Computed values

We ran OFR2 on TaIr5 in C2/m and found that its density of states within about 0.4 eV of the Fermi level is 0.840 states/eV per atom. We ran GFN1-xTB (tight binding) on AsGa4P2Sb in Cm, No. 8 ((1,1) superlattice) and found that its bulk modulus is 62 GPa.